| Crystal | System | Method | Remark | Result |
|---|---|---|---|---|
| the reaction HCHO* → HCO* + H* on Mo(110) precovered with 2.9 (CH3)3CN per nm² | 1.75 nm² cell | r2SCAN+rVV10//rev-vdW-DF2 | the same calculation in rev-vdW-DF2 missed its lab check on clean surfaces' barriers | energy barrier for the surface reaction from the adsorbed initial state 0.37 eV; activation barrier for the back reaction starting from separately adsorbed products 0.78 eV |
| reaction H2* → 2 H* on Al-terminated γ-TiAl(110) precovered with 8.8 H per nm² | 1.37 nm² cell | optB88-vdW//rev-vdW-DF2 | the same calculation in rev-vdW-DF2 missed its lab check on clean surfaces' barriers | energy barrier for the surface reaction from the adsorbed initial state 0.97 eV; activation barrier for the back reaction starting from separately adsorbed products 1.32 eV; E_TS relative to the gas-phase reactant 0.82 eV; change in transition-state energy from the clean surface, with both energies relative to the gas -0.06 eV |
| dissociation of adsorbed CH₂CC into adsorbed CHCC and H on the Hf/N-terminated HfN(100) surface | - | optB88-vdW//rev-vdW-DF2 | the same calculation in rev-vdW-DF2 missed its lab check | energy barrier for the surface reaction from the adsorbed initial state 1.25 eV |
| the reaction Si2Cl6* → SiCl2SiCl3* + Cl* on Ni/Si-terminated NiSi(111) precovered with 1.9 acac per nm² | 1.54 nm² cell, acac: acetylacetonate | RPBE//rev-vdW-DF2 | the reactant is unbound in this method, so this means little | energy barrier for the surface reaction from the adsorbed initial state 1.39 eV |
| reaction Si3H8* → SiH3SiH2* + SiH3* on Si-terminated IrSi(011) (axes b < a < c) precovered with 5.1 F per nm² | 1.57 nm² cell | r2SCAN+rVV10//rev-vdW-DF2 | the same calculation in rev-vdW-DF2 missed its lab check on clean surfaces' barriers; an adsorbed state may be short-lived; it may split as it lands; the surface itself rearranges; only an estimate, as no saddle converged; further bonds break past the saddle | energy barrier for the surface reaction from the adsorbed initial state 0.11 eV |
| SiCl₂I₂* → SiCl₂I* + I* on the Si-terminated Mo₅Si₃(110) surface | - | optB88-vdW//rev-vdW-DF2 | the same calculation in rev-vdW-DF2 missed its lab check; DFT didn't follow the whole path | energy barrier for the surface reaction from the adsorbed initial state 0.12 eV; E_TS relative to the gas-phase reactant -0.71 eV |
| reaction Al(N(CH3)2)3* → Al(N(CH3)2)2* + N(CH3)2* on Al-terminated RuAl(100) precovered with 1.9 (EtCp) per nm² | 1.61 nm² cell | rev-vdW-DF2 | this method missed its lab check on clean surfaces' barriers; the layer rearranges into a higher form than its reference, and a lower one may exist; the layer has a lower arrangement that the search missed; the search may have missed a lower arrangement of the layer | energy barrier for the surface reaction from the adsorbed initial state 0.85 eV |
| reaction SiH₃CH₃* → SiH₂CH₃* + H* on Si-terminated TaSi₂(101̄2) precovered with 7.9 CH₃ per nm² | 1.53 nm² cell | RPBE//rev-vdW-DF2 | the surface itself rearranges; the layer rearranges into a lower form than its reference; an adsorbed state may be short-lived; the layer has a lower arrangement that the search missed; counts from the reactant's rearranged layer; the top may be too high, as its layer is in a higher form than the reactant's; only an estimate, as no saddle converged; the reactant is unbound in this method, so this means little | energy barrier for the surface reaction from the adsorbed initial state 0.20 eV |
| reaction Si₂H₆* → SiH₃SiH₂* + H* on Si-terminated Mo₃Si(110) precovered with 3.7 N(CH₃)₂ per nm² | 1.35 nm² cell | RPBE//rev-vdW-DF2 | the layer rearranges into a higher form than its reference, and a lower one may exist; an adsorbate has partly split; an adsorbed state may be short-lived; the saddle has no imaginary mode on a rigid slab; the search may have missed a lower arrangement of the layer | energy barrier for the surface reaction from the adsorbed initial state 0.18 eV |
| bond-breaking step RhF₆* → RhF₅* + F* on silicon-precovered rhodium (111), 9.9 Si nm⁻² | 1.01 nm² cell | rev-vdW-DF2 | this method missed its lab check on clean surfaces' barriers; an adsorbed state may be short-lived; it may split as it lands; further bonds break past the saddle | energy barrier for the surface reaction from the adsorbed initial state 0.04 eV |
| Si₂Cl₆* → 2 SiCl₃* reaction on silicon-terminated NbSi₂(101̄2) carrying a 6.5 nm⁻² CH₃ precoverage | 1.53 nm² cell | rev-vdW-DF2 | this method missed its lab check on clean surfaces' barriers; the surface itself rearranges; the layer rearranges into a higher form than its reference, and a lower one may exist; may include a further rebuilding of the surface; further bonds break past the saddle | energy barrier for the surface reaction from the adsorbed initial state 1.76 eV |
| reaction AlCpCl2* → AlCl2* + (Cp)* on Al-terminated NiAl(100) | - | RPBE//rev-vdW-DF2 | an adsorbate's ring lies on the surface, and has nearly left its metal | energy barrier for the surface reaction from the adsorbed initial state 0.06 eV |
| the reaction Si(CH3)3* → Si(CH3)2* + CH3* on Al/Cu-terminated θ-CuAl2(101) | - | RPBE//rev-vdW-DF2 | - | energy barrier for the surface reaction from the adsorbed initial state 0.90 eV |
| surface reaction CCO_ads → C2_ads + O_ads on single-crystal Ir(100) | - | rev-vdW-DF2 | this method missed its lab check | energy barrier for the surface reaction from the adsorbed initial state 2.50 eV |
| dissociation of adsorbed CHCHNH into adsorbed CHCHN and H on the Co/Si-terminated CoSi₂(110) surface | - | rev-vdW-DF2 | this method missed its lab check | energy barrier for the surface reaction from the adsorbed initial state 1.43 eV |
| surface reaction Al(CH₃)₂Cl₂* → Al(CH₃)Cl₂* + CH₃* over Al-terminated D0_23-ZrAl₃(110) | - | RPBE//rev-vdW-DF2 | the saddle is mainly another motion than the bond's breaking; further bonds break past the saddle | energy barrier for the surface reaction from the adsorbed initial state 0.60 eV |